Calculated properties

With r²SCAN, we obtain for N on the Si site (N_Si) in β-Si₃N₄ [P6₃/m] (net spin 1 μB at charge +2 and 0 μB at charge +1) (remark: a lower electronic state was found; one vibration describes it poorly; one charge would lose its carrier to a band; such barriers missed their lab check, and real ones can be far lower) a classical hole trapping barrier from configuration-coordinate potential energy curves, defect charge +1 before capture of 0.43 eV.

Calculations on Cl2 adsorbed on bare monoclinic HfO2(-111) (coverage 0.76 per nm², intact) with r2SCAN+rVV10 (remark: not checked against measurements; at best metastable, as a reacted form is lower in r2SCAN+rVV10) yield an E_ads (negative for stable adsorption) of -0.76 eV.